Simulation summary

| crystal | symmetry | functional | atomic volume [Å^3/atom] |
|---|---|---|---|
| K3AsS4 | I-43m | DFT-PBEsol | 27.3 |
| NbAg3SeTe3 | Ima2, orthorhombic | DFT-HSE06 | 33.2 |